crystal & symmetry & case & theory & result \\
\hline
WMoS$_3$Se & Pmn2$_1$ & ultrathin sheet, 1 layer & rVV10 & cleavage energy 0.5 J m⁻² \\
Ti5Ge2Si & Fmmm & neutral Si-on-Ti antisite (11-fold site), 32-atom cell & HSE06 & DOS near E$_F$ (about ±0.4 eV) 0.655 states/eV per atom \\
(100) LuAgTe$_2$ surface & P$\bar{4}$2$_1$m & 3.4 Å film & PBEsol & specific surface energy 0.7 J m⁻² \\
(11$\bar{2}$0) BaLaPd$_2$P$_2$ surface & P$\bar{3}$m1 & 10.5 Å film & r2SCAN+SOC & vacuum work function 3.4 eV \\